Simulation summary

Compound & Symmetry & Functional & Result \\
\hline
Y4RhTe2Se & No. 10 & r2SCAN+rVV10 & V_zz at the Rh nucleus -9.38 ×10²¹ V/m²; η of the EFG at Rh 0.18; V_zz at the Se nucleus -2.06 ×10²¹ V/m²; η of the EFG at Se 0.17 \\
Sr2AgZn3 & Fmmm & r²SCAN & V_zz at the Ag nucleus 9.47 ×10²¹ V/m²; η of the EFG at Ag 0.05 \\